First-principles data

According to an optimally tuned hybrid (PBE-based, from PBEsol's permittivity), Nd2O3 [P-3m1] (permittivity: PBEsol) (remark: 4f levels left out) has an offset of the lowest direct gap above the band gap, calculated with the optimally tuned hybrid of 0.35 eV, a tuned percentage of short-range HF exchange of 23.6 % and a quadratic spread of the Wannier function used to tune the functional of 1.37 Å². At the PBE level, SrBiO₂I [Cmcm, no. 63] shows a ΔHf of -1.8 eV atom⁻¹. According to r2SCAN+rVV10, YZrI₆ [P1̄, no. 2] has a ΔHf of -1.3 eV atom⁻¹. At the r2SCAN level, Ti₂CO [C2/m, no. 12] shows a crystallographic density Dx of 5.15 g/cm³, a ΔE vs. competing phases of 13 meV per atom, a crystal binding energy relative to isolated atoms of 6.90 eV atom⁻¹ and a density of states at the Fermi energy of 0.26 per eV per atom. At the PBE level, potassium yttrium tetrafluoride (KYF₄) [P4/mmm, no. 123] (spin polarisation off) shows a ΔHf of -3.7 eV atom⁻¹. At the r2SCAN level, Tl2CdSnTe4 [I-42m] (temperature: 300, doping: 20) shows a Nv*K* for electrons (n = 10²⁰ cm⁻³, T = 300 K) of 4.8, a ratio of the maximum n-type power factor along the best axis to the worst-axis power factor at the same carrier concentration and 300 K of 1.1, a Nv*K* for holes (p = 10²⁰ cm⁻³, T = 300 K) of 0.9 and a p-type power factor anisotropy at room temperature (best-axis peak over worst-axis value at the same doping) of 3.2. At the PBE level, Cs2HgI4 [P21] shows a ΔHf of -1.1 eV atom⁻¹. According to PBEsol+DMFT at 600 K, paramagnetic, Ca₃Cu₂O₄Cl₂ [I4/mmm, no. 139] (double counting: following, kelvin: 600) has a largest long-lived local moment along one axis in paramagnetic DMFT of 0.8 Bohr magnetons and a largest DMFT instantaneous on-site magnetic moment (z component) of 0.91 Bohr magnetons. According to r2SCAN, TlMo₆Se₆S₂ [R3̄, no. 148] (remark: the magnetic order is undecided) has a largest local moment of 0.07 Bohr magnetons, a magnetization of 0.03 T, an unsigned degree of spin polarisation at EF of 20 % and an energy by which FM order is favored over the best competing order of 1.4 meV per magnetic atom. According to r2SCAN, Na₂CuAlP₂ [Ibam, no. 72] has a ΔHf of -0.6 eV atom⁻¹. At the HSEsol level, CaCu2TeBr2 [C2/m] shows a computed minimum direct energy gap of 1.53 eV, a computed SOC-corrected band gap of 0.39 eV, a crystallographic density Dx of 4.70 g/cm³ and a ΔE vs. competing phases of 4 meV per atom. At the HSE06 level, niobium oxide dibromide (NbOBr₂) [P1̄, no. 2] shows a computed minimum direct energy gap of 1.90 eV. At the r2SCAN+U+rVV10 level, Ac₂NiO₄ [I4/mmm, no. 139] shows a crystallographic density Dx of 9.48 g/cm³ and a ΔE vs. competing phases of -35 meV per atom. At the r2SCAN+rVV10 level, PbCu₂Cl₆ [P2₁, no. 4] shows a magnetic moment per atom of 0.0 μB/atom. According to r2SCAN+U, LiCoNbVO6 [P1] has a computed band gap of 1.2 eV. According to r2SCAN+rVV10, TaNbSe₄ [P6̄m2, no. 187] has a magnetic moment per atom of 0.3 μB/atom. According to r2SCAN, K₃Sb₂ [P4/mbm, no. 127] has a largest local moment of 0.07 Bohr magnetons, a magnetization of 0.02 T, an unsigned degree of spin polarisation at EF of 52 % and an energy by which FM order is favored over the best competing order of 5 meV per magnetic atom. According to r2SCAN+U, potassium dititanate (K₂Ti₂O₅) [Fdd2, no. 43] has a crystallographic density Dx of 2.50 g/cm³. At the r2SCAN+D4 level, BOF [Amm2] shows a magnetic moment per atom of 0.0 μB/atom. At the r2SCAN+rVV10 level, Cs₂CuO₃ [P1̄, no. 2] shows a crystallographic density Dx of 4.52 g/cm³, a ΔE vs. competing phases of 266 meV per atom and a crystal binding energy relative to isolated atoms of 3.31 eV atom⁻¹. According to r2SCAN, Mn₂Ga₃ [P4/m, no. 83] has a magnetic moment per atom of 0.0 μB/atom. According to r2SCAN, SrBe₂F₆ [C2, no. 5] has a V/N of 13 Å³/atom. At the RPBE level, FeNiSi [P6₃/mmc, no. 194] (compare: mixture) shows a GGA-RPBE atomic volume of 11.55 Å³/atom, a RPBE formation energy of -0.361 eV atom⁻¹ and a RPBE max. site moment of 2.17 Bohr magnetons. At the r2SCAN+U level, lanthanum orthoferrite (LaFeO₃) [R3̄, no. 148] shows a crystallographic density Dx of 6.00 g/cm³. Measurements on LaFeO3 (orthorhombic perovskite, Pbnm, Pnma) find a density of 6.705 g/cm³ (powder, XRD Rietveld refinement).